First-principles data

MgAg2Sn (space group P4/mmm) was studied in r²SCAN (remark: doubtful), where its avg. Fermi velocity v_F equals 10.55 10⁵ m/s.
Within SCAN, YBi (space group Pm-3m) (remark: doubtful) is found to have an avg. Fermi velocity v_F of 3.557 10⁵ m/s.